[PBEsol] ordered Cd0.75Zn0.25Se0.5Te0.5 (R3m) (remark: doubtful: the gap is so narrow that the bands may be inverted): electron effective mass = 0.04 m₀
[r2SCAN+D3(BJ)-ATM] CsAuTeSe2 (C2/c): electron effective mass = 0.36 m₀
[PBEsol] IrPS (Pmn21): electron effective mass = 0.45 m₀
[HLE16] AuSbO4 (I-4) (remark: doubtful): electron effective mass = 3.54 m₀
[SCAN] CdZn2S3 (I-4m2), (001)-plane biaxial strain: +1.5%: electron effective mass = 0.18 m₀
[PBEsol] CsTaOBrF3 (P1) (remark: doubtful): electron effective mass = 1.84 m₀
[HSEsol+SOC] Mg2CdZn2O5 (R3m): electron effective mass = 0.32 m₀
[optB88-vdW] LaThN2I (P21/m): electron effective mass = 0.38 m₀
[mBJ] AlInB2PAs3 (Cm): electron effective mass = 0.30 m₀
[r2SCAN+D3(BJ)-ATM] Rh4As4SO3 (Cm): electron effective mass = 0.71 m₀
[PBEsol] Mg2CdTeSe2 (P21): electron effective mass = 0.15 m₀
[r2SCAN] NaAlS2 (I-4m2) (remark: doubtful): electron effective mass = 0.29 m₀
[r2SCAN] Pb5SSe2Te2 (I4mm): electron effective mass = 0.51 m₀
[optB88-vdW] MgPbSSe (C2/m): electron effective mass = 0.32 m₀
[PBEsol] TlCu3O2 (P-3m1) (remark: doubtful: it relaxed to a cell whose proportions differ from the given one's by over 8%): electron effective mass = 0.40 m₀
[TASK] RbTaAs2 (I-42d): electron effective mass = 0.48 m₀
[PBEsol] Lu3Cu2AgO6 (C2/m): electron effective mass = 0.61 m₀
[PBEsol] ZnAl6SiN8 (P-42m): electron effective mass = 0.47 m₀
[r2SCAN] NaAgNb6O16 (C2): electron effective mass = 1.55 m₀
[EV93] BeAgAuSiS4 (I-4): electron effective mass = 0.28 m₀
[PBEsol] Ba2PbV6O18 (C222): electron effective mass = 2.87 m₀
[r2SCAN] CaMgAsN3 (P21): electron effective mass = 0.33 m₀
[GLLB-SC] SrSnSe2 (R-3m): electron effective mass = 0.26 m₀
[r2SCAN-L] Mg2V2O7 (C2/m) (remark: doubtful): electron effective mass = 2.35 m₀